DFT results

rock-salt HfC in Fm-3m, at 4 GPa by DFT-PBE → average DOS within approximately ±0.2 eV of the Fermi level 0.137 states/eV per atom
MgGeAs2 in R-3m by DFT-PBEsol → average DOS within approximately ±0.2 eV of the Fermi level 0.539 states/eV per atom, average electron speed at the Fermi level 6.462 10⁵ m/s